DFT results

r²SCAN+rVV10 predicts that the thorium digermanide(110) surface (space group Cmmm) has a vacuum work function of 4.39 eV.